First-principles data

At the r²SCAN+U shifted to the HSE06 gap level, CrNb$_3$P$_6$O$_{24}$ (R3) shows an onset of direct absorption at 1 per μm of 3.99 eV, a calculated onset above band gap of 0.04 eV, an onset of direct absorption at 10 per μm of 4.91 eV, a direct absorption at 589 nm of 0.00 per μm and an efficiency of an ideal solar cell 0.5 μm thick by direct absorption of 0.0 %.

At the r²SCAN level, HfCuTlS$_3$ (Cmcm) shows a mean Bader charge (Tl) of 0.69 e, a mean Bader charge (Cu) of 0.45 e, a mean Bader charge (Hf) of 2.22 e and a mean Bader charge (S) of -1.12 e.

According to r²SCAN, Ba3Bi2O7 (I4/mmm) has a states at the Fermi level of 0.15 per eV per atom.

At the r²SCAN+rVV10 level, Cs$_3$Ge$_2$I$_7$ (I4/mmm) shows an energy above hull of 9 meV/atom, a cohesive energy of 2.79 eV/atom, a density of 4.52 g/cm³ and a formation energy with spin-orbit coupling of -1.055 eV/atom.

At the r²SCAN level, Pd$_2$GeSi (P2$_1$/m) shows a permittivity at 633 nm (ε1) of 3.9 and a permittivity at 633 nm (ε2) of 19.

At the r²SCAN level, RhSi3As2 (P1) shows a gap slope with pressure of 28.3 meV/GPa, a calculated gap slope with log volume of -3.17 eV, a calculated least direct gap slope with log volume of -2.22 eV and a hydrostatic bulk modulus of 112 GPa.

At the r²SCAN level, Mg3ZrIn4 (I4/mmm) shows an interband ε2 (0.5 eV) of 78, an interband ε2 (0.75 eV) of 56, an interband ε2 (1 eV) of 40, an interband ε2 (1.25 eV) of 39, an interband ε2 (1.5 eV) of 37 and an interband ε2 (2 eV) of 31.

According to r²SCAN, Sn$_2$Sr$_3$S$_7$ (Pbam) has a nearest neighbours (Sn–S) of 2.40 Å and a nearest neighbours (Sr–S) of 3.01 Å.